Calculated properties

M-phase (P21/c) ZrO2 (001) film with 6 layers of metal ions and vacuum on both sides, 2×1 cell, bare faces, 1 tantalum in place of zirconium and 1 nitrogen in place of oxygen per 54 Å² cell, dopants in the first cation layer from the surface by r2SCAN on r2SCAN+rVV10 geometries (remark: not checked against measurements) → solution energy (taking up monoclinic TaON and giving off monoclinic ZrO2) -0.138 eV per Ta, change on doping in the vacuum-level step (face near the dopants minus far face) -0.26 eV